Calculated properties

ordered Hf0.5Zr0.5O2 [#59], uniaxial [001] strain of +1.6%, laterally clamped
functional: PBE
strain-induced change in total energy: 1.962 meV/atom
uniaxial stress (tension positive): 3.828 GPa

TiSi2C3 [P63mc]
functional: PET-MAD-S 1.6 (machine-learned potential)
C44: 81.34 GPa
polycrystalline Poisson's ratio ν (Hill average): 0.236
longitudinal sound velocity vl (polycrystalline): 10.11 km/s
polycrystalline transverse sound velocity: 5.943 km/s
Debye temperature ΘD from the average sound velocity: 875.8 K

Co3Rh [#166]
functional: r²SCAN
calculated band gap: 0.00 eV

ordered Zr0.25Ti0.75N [#12], (010) biaxial strain, ε∥ = +3%, ε⊥ = 0
functional: PBE
⟨dNN⟩: 2.148 Å
minimum first-shell distance around Ti: 2.111 Å
longest Ti bond length in the first coordination shell: 2.357 Å

GeScSbTe4, two-dimensional (2D) nanosheet
functional: PBE
formation energy per atom: -0.48 eV/atom

WReTe4 [Pm]
functional: optB88-vdW
calculated band gap: 0.00 eV

Rb2AgInCl6 double perovskite [Fm-3m], on the lattice of Cs2AgInCl6
functional: HSE06@PBE
calculated band gap: 2.26 eV

SnKS2 [#166], under uniaxial strain of +1% in the [0001] direction
functional: PBEsol
D(E) averaged from about 0.2 eV below to about 0.2 eV above EF: 0.735 states/eV per atom
mean carrier speed at the Fermi energy: 2.546 10⁵ m/s
strain-induced change in total energy: 0.382 meV/atom
uniaxial stress (tension positive): 0.525 GPa

W2Ta5C7 [#166], under uniaxial strain of -1% in the [1-100] direction
functional: r²SCAN
D(E) averaged from about 0.4 eV below to about 0.4 eV above EF: 0.343 states/eV per atom
strain-induced change in total energy: 1.598 meV/atom
uniaxial stress (tension positive): -4.816 GPa

ordered Sc0.25Ga0.25Al0.5N [#6], under uniaxial strain of +2.25% in the [010] direction
functional: PET-MAD-S 1.6 (machine-learned potential)
volume per atom: 11.7 A^3/atom

ordered Sr0.5Ca0.5PbO3 [#123]
functional: PBE
volume per atom: 15.5 A^3/atom

ordered Cd0.5Zn0.5Te [#160], +1% equibiaxial strain in (0001)
functional: PBE
volume per atom: 33.2 A^3/atom